At the DD-r²SCAN level, an Os_Hf center in monoclinic HfO2 (space group P2_1/c, monoclinic) (spin-polarized, total moment 2 μB at charge state 0 and 1 μB at charge state -1) shows a (-/0) level relative to the valence band maximum of 3.97 eV and a (-/0) level's depth below the conduction band minimum of 2.61 eV.
According to B2GP-PLYP-D3(BJ)//ωB97X-D3(BJ), gaseous ZrF(OH)3 (name: fluorotrihydroxozirconium) (remark: not checked against measurements) has a vertical ionization energy of 11.40 eV and a first adiabatic ionization energy of 10.88 eV.
At the LC-ωPBE-D3(BJ)/SMD//B3LYP-D4 level, Si–N bond cleavage by H3PO4 at Si(OH)2-NH in the Si(OH)2NH(SiH2NH)3 ring (silicon nitride cluster model) in aqueous solution (associative attack at 1 molar etchant, with 3 more water molecules included explicitly) (remark: this method missed its lab check; the change with temperature is unreliable; ωB97M-V's Si-N barriers are far below those from measured etch rates) shows a log10 of the reaction rate per bond in 1/s from the Eyring equation at 80 °C with 1 M etchant of 5.9 and a log10 of the reaction rate per bond in 1/s from the Eyring equation at 160 °C with 1 M etchant of 5.1.
According to harmonic transition-state theory on rev-vdW-DF2, decomposition of adsorbed Mo(PF2)2(PF3) to adsorbed Mo(PF2)2 and adsorbed PF3 on the Mo(110) surface (remark: this method missed its lab check on barriers; a ligand is bound by another atom than usual; the saddle is mainly another motion than the bond's breaking; a reactant or product has no intact minimum; further bonds break past the saddle) has a decadic logarithm of the forward rate coefficient in s⁻¹ at 200 °C of 12.1, a decadic logarithm of the forward rate coefficient in s⁻¹ at 300 °C of 12.2 and a decadic logarithm of the forward rate coefficient in s⁻¹ at 400 °C of 12.3.
At the PBEsol ΔSCF on HSE06 geometries level, the mean line of the regular Si atoms inside the amorphous SiO2 in a stack of SiO2/Si(111) (model 2) (remark: one small model of the interface; includes this model's interface dipole) shows a Si 2p BE (vs. Si VBM, calibrated to one measured line) of 103.37 eV.
According to r²SCAN-D4//ωB97X-D3(BJ), the gas-phase dissociative electron attachment e⁻ + SiH2(vinyl) → SiH2⁻ + C2H3 (remark: not checked against measurements) has a thermochemical threshold at 0 K of 1.99 eV.
According to HSE06 on r²SCAN geometries, ZnO (P63mc) at a doping level of 2.6×10²¹ cm⁻³ (6.25% substitution of Zn by Mo) (periodic dopants in charge state q = 0, undoped lattice parameters from r2SCAN, w/o SOC) (remark: not checked against measurements; its carriers are neither clearly free nor bound) has a root-mean-square matrix element for electron scattering by dopants, multiplied by the cell volume, at wavevector transfer 0.60 Å⁻¹ and 1.05 eV from the band edge of 24 eV Å³.
According to r²SCAN+rVV10, a full inhibitor layer of ethanol (bound by EtOH → C2H5O* + ½ H2) on TiN (100), bare (1.78 nm² surface unit cell, packing density 6.7 molecules/nm²) has a largest pinhole diameter after desorption of the least strongly bound molecule of 2.6 Å, a vdW surface coverage fraction of 0.98, a largest opening diameter of 0.5 Å and a mean thickness of the molecular layer, from the surface to each molecule's top atom of 4.9 Å.